Simulation summary

## w-aluminium nitride, (C_N–Hf_Al) defect complex, charge 0, atom: Hf with 1 C at 2.03 Å and 4 N at 2.05 to 2.93 Å, part of the defect
r²SCAN results
Bader charge of Hf (ground state): 2.12 e

## O interstitial in 2:1:3 (In:Ga:Zn) amorphous In-Ga-Zn oxide, charge 0, as a peroxide ion, with O bonded to Zn at 1.98 Å, Zn at 2.06 Å, Zn at 2.07 Å, and O bonded to Zn at 1.92 Å, In at 2.20 Å
r²SCAN results
remark: a learned potential made the glass
O-O bond length: 1.478 Å
highest harmonic wavenumber of the defect's atoms, with the host held: 877 cm-1
mean Bader charge of that O: -0.71 e

## reaction Co(acac)2* → Co(CH3C(O)CHC(CH2)O)(acac)* + H* on Co/Si-terminated CoSi(100) precovered with 3.8 I per nm², 1.56 nm² cell, acac: acetylacetonate
r2SCAN+rVV10//rev-vdW-DF2 results
remark: the same calculation in rev-vdW-DF2 missed its lab check on clean surfaces' barriers; the barrier may be too high, as the path starts above the reactants' lowest state; the search may have missed a lower arrangement of the layer; the slab's lower magnetic state isn't used; may be bound too weakly, as this method favours another spin
energy of the transition state relative to the gas-phase reactant: -0.83 eV
energy of the transition state less that on the clean surface, both relative to the gas: 1.42 eV

## bixbyite Y₂O₃ exposing an adsorbate-free (111) plane, Cl atom (bonded to Mo, and to Y of the surface; Cl-Mo 2.67 Å, Cl-surface Y 2.77 Å) of intact adsorbed MoO2Cl2, at a coverage of 0.52/nm²
r2SCAN on r2SCAN+rVV10 geometries results
remark: partly dissociated, with a bond stretched by over 18%; at best metastable, as a reacted form is lower
Bader charge of Cl (ground state): -0.73 e
Bader charge of Cl (with the core hole, counting its charge): 0.01 e
adsorbate's gain of Bader electrons with the core hole (which overstates the charge transfer): 0.18

## O diffusion toward the bulk at the Ru(101̄0) surface, weakest-bound of 7 O adatoms per supercell (10.1 atoms/nm²), from its preferred subsurface site in the top 2.15 Å to its preferred site 2.15 to 4.3 Å below the surface, others still adsorbed
RPBE + harmonic transition-state theory on rescaled rev-vdW-DF2 geometries and vibrations results
remark: not checked against measurements; the saddle leads to a state with another adatom moved
log10 of the rate constant in s⁻¹ (200 °C): -7.7
log10 of the rate constant in s⁻¹ (300 °C): -4.0
log10 of the rate constant in s⁻¹ (400 °C): -1.5

## Zn_ad on free-standing ML 2H-MoS₂
r2SCAN+rVV10 results
most stable charge with Fermi level in mid gap: 0.00 e

## interface model of orthorhombic Hf₀.₅Zr₀.₅O₂(100) on a-SiO₂, added Al atom (bonded to 5 O at 1.81 to 1.88 Å; 2.0 Å into the orthorhombic Hf0.5Zr0.5O2 from the interface) at an O vacancy with 2 Al in place of Zr and Hf beside it (charge -2; 0.8 Å into the orthorhombic Hf0.5Zr0.5O2 from the interface) in a stack
HSE results
remark: one small model of the interface; the alloy is an ordered stand-in; includes a wider rearrangement of the stack; atoms move off their sites
intrinsic-atomic-orbital (IAO) charge of Al (ground state): 1.22 e

## a single F adatom on monolayer WS2
r2SCAN+rVV10 results
remark: this method missed its lab check on barriers
hopping diffusion barrier in the easiest direction: 0.482 eV

## niobium (110) surface, bare before adsorption, with 3.3 × 10¹⁴ Br atoms/cm² adsorbed, removal of one surface atom as Nb(g), periodic surface cell, 0.92 nm² in area
r2SCAN+rVV10 results
remark: not checked against measurements; an upper bound
removal energy (at the easiest site found, with any ligands taken from the surface): 7.88 eV

## gas-phase dissociation Ti(C5Me5)H3⁺ (rearranged) → TiH3⁺ (rearranged) + C5Me5
ωB97M-V//ωB97X-D3(BJ) results
remark: not checked against measurements
dissociation energy at 0 K: 3.79 eV

## calcium-doped Hf₀.₅Zr₀.₅O₂, antipolar orthorhombic phase (Pbca), 6.25% of cation sites doped, 3.12% of oxygen sites vacant as compensation, εxx = εyy = +2% referred to the polar phase's (001) plane, this phase's own lowest-energy orientation, one SQS realization, Hf₁₅Zr₁₅Ca₂O₆₂
r2SCAN+rVV10 results
mean Bader charge of Ca: 1.59 e
mean Bader charge of Hf: 2.72 e
mean Bader charge of Zr: 2.68 e
mean Bader charge of O: -1.36 e

## OH/H-terminated GaAs(110) (one OH on each surface Ga, one H on each surface As), band of the Mo-Cl stretch of Cl bonded to Mo (mixed with the skeletal bend at Mo bonded to Cl and three O; one mode per cell) at the reacting site after the step O-H* + MoO2Cl2 → O-MoO2Cl* + HCl, computational cell 1.4 nm² in area
rev-vdW-DF2 results
remark: the product may have lower forms
mean length of the stretching bonds: 2.268 Å

## alpha-As2Te3 (space group C2/m), Gd on As's site, on the 4i site with 3 Te neighbours at a mean 2.67 Å
DD-RSH-CAM results
distance from the Gd atom to its nearest neighbour, Te (charge 0): 3.05 Å
displacement of the Gd atom from the lattice site (charge 0): 0.83 Å

## hydroxylated (001)-oriented monoclinic HfO₂ surface with 7.6 × 10¹⁴ bridging OH/cm², band of the O-H stretch of weakly hydrogen-bonded OH bonded to two Hf (the higher in wavenumber of 2 such; one mode per cell) at the reacting site after the step O-H* + (O)2HfCl2* → (O)3HfCl* + HCl (earlier: HfCl4 binds at O-H and loses Cl as HCl, then the grafted group loses Cl as HCl to another O-H; one surface proton had also moved), computational cell 1.1 nm² in area
rev-vdW-DF2 results
remark: the product may have lower forms
mean length of the stretching bonds: 0.977 Å

## wurtzite gallium mononitride (space group P6₃mc, #186), (Ca_Ga–Fe_Ga) defect complex, charge 0, spin 2, about Cs symmetry, nucleus: Ca with 4 N at 2.21 to 2.28 Å, part of the defect, 3.15 Å from the atom with the most spin
PBEsol on HSE06 geometries results
remark: the isotropic part lacks core polarization
isotropic ⁴³Ca hyperfine coupling a: -0.79 MHz
axial ⁴³Ca hyperfine coupling b (A∥ = a + 2b): 0.14 MHz

## ligand redistribution SiHCl₂CH₂CH₃(g) + Zn(C₂H₅)₂(g) → SiCl₂(CH₂CH₃)₂(g) + ZnH(C₂H₅)(g)
ωB97X-D3(BJ) results
reaction entropy at 298 K and 1 bar: -22.2 J/(mol K)
zero-point contribution to the reaction enthalpy: -2.0 kJ/mol

## HF₂⁻ attack on a GeH(SiH₃)₂-OH cluster representing SiGe with Ge–O bond rupture in aqueous medium, 3 additional explicit H₂O, etchant at 1 mol L⁻¹, associative reaction path
ωB97M-V/C-PCM//B3LYP-D4 results
remark: this method missed its lab check; the change with temperature is unreliable
log10 of the Eyring rate per bond in s⁻¹ (80 °C, 1 mol/L of etchant): 3.9

## amorphous Ga-Zn oxide (Ga:Zn = 1:5), Zn atom (neighbours O at 1.86 and 1.92 Å; H at 1.67 and 2.10 Å; nearest metal Zn at 2.82 Å; 1.59 Å from the defect) at an O vacancy holding two H (charge 0; as two H on metals; the missing O was bonded to 1 Ga and 3 Zn; nearest metals Zn at 1.6 Å, Ga at 2.0 Å, Zn at 2.2 Å, Zn at 2.3 Å and Ga at 3.3 Å)
LAK on r2SCAN geometries results
remark: such values missed their lab check; a learned potential made the glass
quadrupole coupling C_Q of ⁶⁷Zn: 45.8 MHz
field-gradient asymmetry η: 0.51

## MFM capacitor at V = 0 (film: Pca21 HfO₂ (111), both electrodes: Ru (0001)), 6 cation planes thick, hcp Ru strained to fit the film, abrupt single-domain model, polarization counted from cubic fluorite, with 1/2 O removed for each outermost cation at its top interface, at the bottom electrode
r2SCAN+rVV10 results
remark: this method missed its lab check; includes any change in the interface's bonding
change in the electron barrier on polarization switching (pointing away from the electrode minus toward it): -0.31 eV
effective screening length: -0.042 Å

## the product complex of the gas-phase protolysis Ru(MeCp)2 + CH3OH → Ru(CH3O)(MeCp) + MeCpH, singlet; MeCpH: 1-methylcyclopentadiene
PBE0-D3(BJ)//ωB97X-D3(BJ) results
remark: not checked against measurements
enthalpy at 298 K relative to the separated reactants: 133.6 kJ/mol

## monoclinic zirconium(IV) oxide (space group P2₁/c, #14), (La_Zr–Nb_Zr) defect complex, most stable geometry for each charge state
r²SCAN results
remark: not checked against measurements
relaxation volume (charge -1, Fermi level at the valence band top): 11.2 Å³
relaxation volume (charge -1, Fermi level at the conduction band bottom): 11.1 Å³

## the reaction H2* → 2 H* on Al-terminated Al3Ta(110) precovered with 3.6 N(CH3)2 per nm², 1.4 nm² cell
harmonic transition-state theory on r2SCAN+rVV10//rev-vdW-DF2 results
remark: the same calculation in rev-vdW-DF2 missed its lab check on clean surfaces' barriers; the saddle is mainly another motion than the bond's breaking
log10 of the forward rate constant in s⁻¹ (200 °C): 1.3
log10 of the forward rate constant in s⁻¹ (300 °C): 2.9
log10 of the forward rate constant in s⁻¹ (400 °C): 4.0
log10 of the backward rate constant in s⁻¹ (300 °C, per site at unit coverages): -0.8
log10 of the reaction probability per collision from the gas (300 °C, if the layer doesn't block it): -9.1

## the gas-phase reaction TaCl2 → TaCl + Cl
a collision-limit estimate on CCSD(T)//PBE0-D3(BJ) results
remark: not checked against measurements; a ground state's spin is unsure; spin-orbit coupling is treated only roughly; a large T1 diagnostic; the program warned about an electronic state
log10 of an upper bound on the high-pressure rate constant in s⁻¹ (200 °C): -40.6
log10 of an upper bound on the high-pressure rate constant in s⁻¹ (300 °C): -30.7
log10 of an upper bound on the high-pressure rate constant in s⁻¹ (400 °C): -23.7

## Pd at the Rh(111)/β-Si₃N₄(0001) coincidence interface, on the highest-compression Rh site, 1 solute per 1.56 nm², 25:3 surface-cell ratio, 30° in-plane rotation, Si₃N₄ under 2% and 2% strain
r²SCAN results
remark: not checked against measurements; an idealized interface, with no sites tried inside the Si3N4
segregation energy from a substitutional site in bulk Rh (negative if bound): 0.06 eV